Calculated properties

We ran rev-vdW-DF2 on CH3 adsorbed on Ir(111) precovered with 3.9 CO per nm² (1.03 nm² cell) and found that its Bader charge on the adsorbate (net) is -0.10 e, its adsorption-induced work function shift Δφ is -0.12 eV and its highest harmonic vibrational frequency of the adsorbate is 3028 cm^-1. We ran rev-vdW-DF2 on CH2CH2OH(ads) on CO-precovered Mo(110) with a CO areal density of 10.7 × 10^14 cm⁻² (supercell area of 1.12 nm²) and found that its Bader charge on the adsorbate (net) is -0.29 e, its adsorption-induced work function shift Δφ is -0.48 eV and its highest harmonic vibrational frequency of the adsorbate is 3470 cm^-1.